Calculated properties

crystal; system; theory; remark; net Mo growth per cycle (100 °C) [atoms/nm²]; net Mo growth per cycle (200 °C) [atoms/nm²]; net Mo growth per cycle (300 °C) [atoms/nm²]
plasma-free ALD of Mo metal on Mo(110) by successive pulses of MoBr₄, O₂ and H₂; doses: 10 Pa for 2 s then 100 Pa for 10 s then 100 Pa for 10 s, with 5 s purges; a mean-field microkinetic model on optB88-vdW//rev-vdW-DF2 (worse than guessing on published processes); "this model missed its lab check; saturation is unsure, as dense layers rebuild the surface; no growth of Mo, with solid MoO2 favoured; that may be false, as this functional puts deposition too far uphill"; 0.00; 0.00; 0.00